Simulation summary

[r2SCAN meta-GGA] β-OsP4 [P-1], (111) surface, ending in P over P and Os: specific surface energy = 1.4 J/m²